Calculated properties

r2SCAN run on ZrTc2Si in Cmcm finished: magnetization M = 0.00 μB/atom
r2SCAN run on GdPd in Cmcm finished: magnetization M = 3.71 μB/atom
r2SCAN run on MnPdHg8 in I4/mmm finished: magnetization M = 0.00 μB/atom
r2SCAN+rVV10 run on Pb3(CO3)2(OH)2 in C2 finished: magnetization M = 0.00 μB/atom
r2SCAN run on Zr5Al3O in P6_3/mcm finished: magnetization M = 0.00 μB/atom
r2SCAN run on V11Ir2Si3 in Pmm2 finished: magnetization M = 0.00 μB/atom
r2SCAN run on RhNbO4 in Cmmm finished: magnetization M = 0.00 μB/atom
PBE run on gamma-FeO(OH) in Cmc21 finished: magnetization M = 0.00 μB/atom
PBE run on CeFe2P2 in I4/mmm finished: magnetization M = 0.00 μB/atom
r2SCAN+U run on Fr3NiCl5 in Cmcm finished: magnetization M = 0.00 μB/atom
r2SCAN run on Zr2BeAl3 in P63/mmc finished: magnetization M = 0.00 μB/atom
r2SCAN+rVV10 run on Zn3AsI3 in Pm finished: magnetization M = 0.00 μB/atom
r2SCAN+U run on Rb2ZnCrF6 in P4/mmm finished: magnetization M = 0.00 μB/atom
PBE run on LaFeGe3 in I4mm finished: magnetization M = 0.00 μB/atom
r2SCAN run on CsNaLi2(N3)4 in C2/m finished: magnetization M = 0.00 μB/atom
r2SCAN+U run on LaNi2O6 in P-31m finished: magnetization M = 0.11 μB/atom
r2SCAN+D4 run on PtBr4 in P2/c finished: magnetization M = 0.00 μB/atom
PBE run on Gd2MgAu3 in P-3m1 finished: magnetization M = 0.00 μB/atom
r2SCAN run on Ca3Cu3Si4 in Cmcm finished: magnetization M = 0.00 μB/atom
PBE run on La2CSe in R-3m finished: magnetization M = 0.00 μB/atom
r2SCAN run on CsCuZnSe2 in I4/m finished: magnetization M = 0.00 μB/atom
r2SCANh run on CaHfO3 in Imma finished: magnetization M = 0.00 μB/atom
r2SCAN run on TaCo3H in P63/mmc (remark: the magnetic order is undecided) finished: magnetization M = 0.00 μB/atom
r2SCAN run on TlBiO3 in R-3 finished: magnetization M = 0.00 μB/atom
r2SCAN run on MnAsTe in P2_13 finished: magnetization M = 1.33 μB/atom
PBE run on CaLaAsTe in P3m1 finished: magnetization M = 0.00 μB/atom
r2SCAN+U run on LiMnPO5 in C2 finished: magnetization M = 0.00 μB/atom
PBE run on CoAl in P213 finished: magnetization M = 0.00 μB/atom
r2SCAN run on LiAc2TaO6 in C2/m finished: magnetization M = 0.00 μB/atom
PBE run on BaSeO3 in P2_1/c finished: magnetization M = 0.00 μB/atom
r2SCAN run on Ca2Nb2O7 in Cmc2_1 finished: magnetization M = 0.00 μB/atom
r2SCAN run on La2O2Te in I4/mmm finished: magnetization M = 0.00 μB/atom